DFT results

We ran DFT (r2SCAN) on a Ga atom (bonded to 4 O; 3.59 Å from the defect) at an O vacancy (charge 0; the missing O was bonded to 3 In and 1 Zn; nearest metals Zn at 1.6 Å, In at 1.6 Å, In at 2.3 Å, In at 2.5 Å and Ga at 3.6 Å) in non-crystalline InGaZnO4 (remark: not checked against measurements; a learned potential made the glass; with the core hole its sign may differ) and found that its Ga 1s binding energy shift in the initial-state approximation, relative to the Ga mean in the pristine film is -0.05 eV and its Ga 1s binding energy shift without final-state effects, relative to the same atom in the absence of the defect is 0.05 eV.

We ran DFT (r2SCAN) on a Ga atom (bonded to 5 O; 3.96 Å from the defect) at an O vacancy (charge 0; the missing O was bonded to 3 Ga; nearest metals Ga at 1.4 Å, Ga at 1.5 Å, Ga at 2.3 Å, Ga at 3.2 Å and Ga at 3.6 Å) in non-crystalline Ga2O3 (remark: not checked against measurements; a learned potential made the glass; with the core hole its sign may differ) and found that its Ga 1s binding energy shift in the initial-state approximation, relative to the Ga mean in the pristine film is -0.09 eV and its Ga 1s binding energy shift without final-state effects, relative to the same atom in the absence of the defect is -0.03 eV.

We ran DFT (r2SCAN) on a Ga atom (bonded to 4 O; 3.96 Å from the defect) at an O vacancy (charge 0; the missing O was bonded to 3 Ga; nearest metals Ga at 1.4 Å, Ga at 1.5 Å, Ga at 2.1 Å, Ga at 3.2 Å and Ga at 3.3 Å) in amorphous Ga-Zn-O with Ga:Zn = 5:1 (remark: not checked against measurements; a learned potential made the glass; with the core hole its sign may differ) and found that its Ga 1s binding energy shift in the initial-state approximation, relative to the Ga mean in the pristine film is 0.30 eV and its Ga 1s binding energy shift without final-state effects, relative to the same atom in the absence of the defect is 0.57 eV.

When a Ga atom (bonded to 5 O; 3.42 Å from the defect) at an O vacancy (charge +2; the missing O was bonded to 2 In and 1 Ga; nearest metals In at 2.2 Å, In at 2.4 Å, Ga at 2.8 Å, Ga at 3.1 Å and Ga at 3.4 Å) in amorphous In-Ga-O with In:Ga = 1:1 is calculated with DFT (r2SCAN) (remark: not checked against measurements; a learned potential made the glass; includes a lasting rearrangement of the glass; without the cell's charged background, about 0.2 eV higher per unit of positive charge; with the core hole its sign may differ), the Ga 1s binding energy shift in the initial-state approximation, relative to the Ga mean in the pristine film is 0.25 eV and the Ga 1s binding energy shift without final-state effects, relative to the same atom in the absence of the defect is -0.20 eV.

We ran DFT (r2SCAN) on a Ga atom (bonded to 4 O; 2.88 Å from the defect) at an O vacancy holding one H (charge +1; as H on metal; the missing O was bonded to 1 In and 2 Ga; nearest metals Ga at 1.9 Å, In at 2.5 Å, Ga at 2.9 Å, Ga at 2.9 Å and Ga at 3.3 Å) in amorphous phase of In-Ga-Zn-O with 1:4:1 cation stoichiometry (remark: not checked against measurements; a learned potential made the glass; without the cell's charged background, about 0.2 eV higher per unit of positive charge; with the core hole its sign may differ) and found that its Ga 1s binding energy shift in the initial-state approximation, relative to the Ga mean in the pristine film is 0.09 eV and its Ga 1s binding energy shift without final-state effects, relative to the same atom in the absence of the defect is 0.10 eV.

When a Ga atom (bonded to 4 O; 3.78 Å from the defect) at an O vacancy holding one H (charge -1; as H on metal; the missing O was bonded to 3 Ga; nearest metals Ga at 1.6 Å, In at 1.8 Å, Ga at 2.1 Å, Ga at 3.1 Å and Ga at 3.4 Å) in amorphous In-Ga-O with In:Ga = 1:5 is calculated with DFT (r2SCAN) (remark: not checked against measurements; a learned potential made the glass; metals trap two of the electrons, and in HSE06 such forms are almost never as stable as charge +1; without the cell's charged background, about 0.2 eV higher per unit of positive charge; with the core hole its sign may differ), the Ga 1s binding energy shift in the initial-state approximation, relative to the Ga mean in the pristine film is 0.23 eV and the Ga 1s binding energy shift without final-state effects, relative to the same atom in the absence of the defect is 0.23 eV.

We ran DFT (r2SCAN) on a Ga atom (bonded to 4 O; 3.25 Å from the defect) at an O vacancy (charge 0; the missing O was bonded to 3 Ga; nearest metals Ga at 1.6 Å, Ga at 1.6 Å, Ga at 2.4 Å, Ga at 3.2 Å and Zn at 3.4 Å) in amorphous phase of In-Ga-Zn-O with 1:2:1 cation stoichiometry (remark: not checked against measurements; a learned potential made the glass; with the core hole its sign may differ) and found that its Ga 1s binding energy shift in the initial-state approximation, relative to the Ga mean in the pristine film is 0.17 eV and its Ga 1s binding energy shift without final-state effects, relative to the same atom in the absence of the defect is 0.01 eV.

We ran DFT (r2SCAN) on a Ga atom (bonded to 5 O; 3.16 Å from the defect) at interstitial H (charge +1; as a hydroxyl; nearest metals Ga at 2.4 Å, Ga at 2.4 Å, In at 2.9 Å, In at 3.1 Å and Ga at 3.1 Å) in amorphous In-Ga-Zn oxide (In:Ga:Zn = 2:2:1) (remark: not checked against measurements; a learned potential made the glass; without the cell's charged background, about 0.2 eV higher per unit of positive charge; with the core hole its sign may differ) and found that its Ga 1s binding energy shift in the initial-state approximation, relative to the Ga mean in the pristine film is -0.03 eV and its Ga 1s binding energy shift without final-state effects, relative to the same atom in the absence of the defect is 0.15 eV.

When a Ga atom (bonded to 4 O; 3.68 Å from the defect) at an O vacancy (charge +2; the missing O was bonded to 2 In and 1 Ga; nearest metals In at 2.3 Å, In at 2.3 Å, Ga at 2.4 Å, Zn at 2.6 Å and Zn at 3.4 Å) in amorphous phase of In-Ga-Zn-O with 4:2:3 cation stoichiometry is calculated with DFT (r2SCAN) (remark: not checked against measurements; a learned potential made the glass; without the cell's charged background, about 0.2 eV higher per unit of positive charge; with the core hole its sign may differ), the Ga 1s binding energy shift in the initial-state approximation, relative to the Ga mean in the pristine film is 0.29 eV and the Ga 1s binding energy shift without final-state effects, relative to the same atom in the absence of the defect is 0.10 eV.

When a Ga atom (with a share of the trapped electrons; neighbours O at 1.83, 1.88 and 1.89 Å; nearest metal In at 2.57 Å; 2.67 Å from the defect) at an O vacancy holding one H (charge -1; as H on metal; the missing O was bonded to 2 Ga and 1 Zn; nearest metals Zn at 1.9 Å, Ga at 2.0 Å, Ga at 2.7 Å, Ga at 3.2 Å and In at 3.4 Å) in amorphous phase of In-Ga-Zn-O with 1:3:2 cation stoichiometry is calculated with DFT (r2SCAN) (remark: not checked against measurements; a learned potential made the glass; metals trap two of the electrons, and in HSE06 such forms are almost never as stable as charge +1; without the cell's charged background, about 0.2 eV higher per unit of positive charge; with the core hole its sign may differ), the Ga 1s binding energy shift in the initial-state approximation, relative to the Ga mean in the pristine film is -0.12 eV and the Ga 1s binding energy shift without final-state effects, relative to the same atom in the absence of the defect is 0.09 eV.

We ran DFT (r2SCAN) on a Ga atom (bonded to 4 O; 3.39 Å from the defect) at an O vacancy holding one H (charge -1; as H on metal; the missing O was bonded to 2 In and 1 Ga; nearest metals In at 2.0 Å, In at 2.0 Å, In at 3.4 Å, In at 3.4 Å and In at 3.5 Å) in amorphous In-Ga oxide (In:Ga = 3:1) (remark: not checked against measurements; a learned potential made the glass; metals trap two of the electrons, and in HSE06 such forms are almost never as stable as charge +1; without the cell's charged background, about 0.2 eV higher per unit of positive charge; with the core hole its sign may differ) and found that its Ga 1s binding energy shift in the initial-state approximation, relative to the Ga mean in the pristine film is -0.36 eV and its Ga 1s binding energy shift without final-state effects, relative to the same atom in the absence of the defect is -0.28 eV.

We ran DFT (r2SCAN) on a Ga atom (with a share of the trapped electrons; neighbours O at 1.86, 1.87 and 1.88 Å; nearest metal Ga at 2.51 Å; 1.59 Å from the defect) at an O vacancy (charge 0; the missing O was bonded to 2 Ga and 2 Zn; nearest metals Ga at 1.4 Å, Ga at 1.6 Å, Zn at 2.3 Å, Zn at 2.8 Å and Zn at 2.9 Å) in amorphous Ga-Zn-O with Ga:Zn = 1:1 (remark: not checked against measurements; a learned potential made the glass; with the core hole its sign may differ) and found that its Ga 1s binding energy shift in the initial-state approximation, relative to the Ga mean in the pristine film is -0.01 eV and its Ga 1s binding energy shift without final-state effects, relative to the same atom in the absence of the defect is 0.19 eV.

When a Ga atom (bonded to 4 O; 2.40 Å from the defect) at interstitial H (charge +1; as a hydroxyl; nearest metals Ga at 2.4 Å, Zn at 2.4 Å, Zn at 2.6 Å, Ga at 3.2 Å and Zn at 3.4 Å) in amorphous In-Ga-Zn oxide (In:Ga:Zn = 1:3:6) is calculated with DFT (r2SCAN) (remark: not checked against measurements; a learned potential made the glass; without the cell's charged background, about 0.2 eV higher per unit of positive charge; with the core hole its sign may differ), the Ga 1s binding energy shift in the initial-state approximation, relative to the Ga mean in the pristine film is 0.11 eV and the Ga 1s binding energy shift without final-state effects, relative to the same atom in the absence of the defect is 0.37 eV.

We ran DFT (r2SCAN) on a Ga atom (neighbours O at 1.82, 1.86, 1.87 and 1.88 Å; nearest metal Ga at 2.74 Å) in amorphous In-Ga-Zn oxide (In:Ga:Zn = 2:1:3) (defect-free, quenched sample 1) (remark: not checked against measurements; a learned potential made the glass) and found that its Ga 1s binding energy shift in the initial-state approximation, relative to the Ga mean in the pristine film is 0.09 eV.

We ran DFT (r2SCAN) on a Ga atom (bonded to 4 O; to 5 O without the defect; 1.90 Å from the defect) at an O vacancy (charge +2; the missing O was bonded to 1 In, 2 Ga and 1 Zn; nearest metals Ga at 1.9 Å, Ga at 2.2 Å, Zn at 2.3 Å, In at 2.7 Å and Ga at 3.0 Å) in amorphous In-Ga-Zn oxide (In:Ga:Zn = 2:3:1) (remark: not checked against measurements; a learned potential made the glass; without the cell's charged background, about 0.2 eV higher per unit of positive charge; with the core hole its sign may differ) and found that its Ga 1s binding energy shift in the initial-state approximation, relative to the Ga mean in the pristine film is 0.24 eV and its Ga 1s binding energy shift without final-state effects, relative to the same atom in the absence of the defect is 0.43 eV.

When a Ga atom (bonded to 4 O; 3.31 Å from the defect) at an O vacancy holding one H (charge -1; as H on metal; the missing O was bonded to 3 Ga; nearest metals Ga at 1.9 Å, Ga at 1.9 Å, Ga at 2.3 Å, Zn at 3.2 Å and Ga at 3.3 Å) in amorphous Ga-Zn oxide (Ga:Zn = 2:1) is calculated with DFT (r2SCAN) (remark: not checked against measurements; a learned potential made the glass; metals trap two of the electrons, and in HSE06 such forms are almost never as stable as charge +1; without the cell's charged background, about 0.2 eV higher per unit of positive charge; with the core hole its sign may differ), the Ga 1s binding energy shift in the initial-state approximation, relative to the Ga mean in the pristine film is -0.10 eV and the Ga 1s binding energy shift without final-state effects, relative to the same atom in the absence of the defect is 0.15 eV.

When a Ga atom (bonded to 4 O; 3.02 Å from the defect) at interstitial H (charge -1; as a hydroxyl; nearest metals Zn at 2.4 Å, Ga at 2.4 Å, Zn at 2.4 Å, Zn at 2.7 Å and Zn at 2.7 Å) in amorphous Ga-Zn oxide (Ga:Zn = 1:2) is calculated with DFT (r2SCAN) (remark: not checked against measurements; a learned potential made the glass; metals trap two of the electrons, and in HSE06 such forms are almost never as stable as charge +1; without the cell's charged background, about 0.2 eV higher per unit of positive charge; with the core hole its sign may differ), the Ga 1s binding energy shift in the initial-state approximation, relative to the Ga mean in the pristine film is 0.06 eV and the Ga 1s binding energy shift without final-state effects, relative to the same atom in the absence of the defect is 0.10 eV.

When a Ga atom (bonded to 4 O; 3.77 Å from the defect) at an O vacancy (charge +2; the missing O was bonded to 1 In and 3 Zn; nearest metals Zn at 2.0 Å, Zn at 2.0 Å, Zn at 2.3 Å, In at 2.4 Å and In at 3.3 Å) in amorphous phase of In-Ga-Zn-O with 1:1:2 cation stoichiometry is calculated with DFT (r2SCAN) (remark: not checked against measurements; a learned potential made the glass; includes a lasting rearrangement of the glass; without the cell's charged background, about 0.2 eV higher per unit of positive charge; with the core hole its sign may differ), the Ga 1s binding energy shift in the initial-state approximation, relative to the Ga mean in the pristine film is 0.04 eV and the Ga 1s binding energy shift without final-state effects, relative to the same atom in the absence of the defect is 0.05 eV.

We ran DFT (r2SCAN) on a Ga atom (bonded to 4 O; 2.46 Å from the defect) at interstitial H (charge -1; as a hydroxyl; nearest metals Zn at 2.4 Å, Ga at 2.5 Å, In at 2.6 Å, In at 2.7 Å and In at 2.8 Å) in amorphous phase of In-Ga-Zn-O with 5:1:3 cation stoichiometry (remark: not checked against measurements; a learned potential made the glass; metals trap two of the electrons, and in HSE06 such forms are almost never as stable as charge +1; without the cell's charged background, about 0.2 eV higher per unit of positive charge; with the core hole its sign may differ) and found that its Ga 1s binding energy shift in the initial-state approximation, relative to the Ga mean in the pristine film is -0.02 eV and its Ga 1s binding energy shift without final-state effects, relative to the same atom in the absence of the defect is 0.52 eV.

We ran DFT (r2SCAN) on a Ga atom (bonded to 4 O; 2.50 Å from the defect) at interstitial H (charge -1; as a hydroxyl; nearest metals Ga at 2.5 Å, Zn at 2.6 Å, Zn at 2.6 Å, In at 2.6 Å and Zn at 2.7 Å) in amorphous phase of In-Ga-Zn-O with 1:1:4 cation stoichiometry (remark: not checked against measurements; a learned potential made the glass; it may ionize in a larger cell; metals trap two of the electrons, and in HSE06 such forms are almost never as stable as charge +1; without the cell's charged background, about 0.2 eV higher per unit of positive charge; with the core hole its sign may differ) and found that its Ga 1s binding energy shift in the initial-state approximation, relative to the Ga mean in the pristine film is 0.09 eV and its Ga 1s binding energy shift without final-state effects, relative to the same atom in the absence of the defect is 0.01 eV.

We ran DFT (r2SCAN) on a Ga atom (bonded to 5 O; 3.96 Å from the defect) at an O vacancy (charge +2; the missing O was bonded to 2 In and 2 Ga; nearest metals Ga at 2.2 Å, In at 2.3 Å, In at 2.5 Å, Ga at 2.8 Å and Zn at 3.3 Å) in amorphous phase of In-Ga-Zn-O with 4:1:1 cation stoichiometry (remark: not checked against measurements; a learned potential made the glass; includes a lasting rearrangement of the glass; without the cell's charged background, about 0.2 eV higher per unit of positive charge; with the core hole its sign may differ) and found that its Ga 1s binding energy shift in the initial-state approximation, relative to the Ga mean in the pristine film is 0.25 eV and its Ga 1s binding energy shift without final-state effects, relative to the same atom in the absence of the defect is 0.44 eV.

When a Ga atom (bonded to 4 O; 3.89 Å from the defect) (the higher in shift of 2 such) at an O vacancy holding two H (charge 0; as two H on metals; the missing O was bonded to 4 In; nearest metals In at 1.9 Å, In at 2.2 Å, In at 2.4 Å, In at 2.4 Å and Ga at 3.4 Å) in amorphous phase of In-Ga-Zn-O with 3:1:2 cation stoichiometry is calculated with DFT (r2SCAN) (remark: not checked against measurements; a learned potential made the glass; with the core hole its sign may differ), the Ga 1s binding energy shift in the initial-state approximation, relative to the Ga mean in the pristine film is -0.05 eV and the Ga 1s binding energy shift without final-state effects, relative to the same atom in the absence of the defect is -0.04 eV.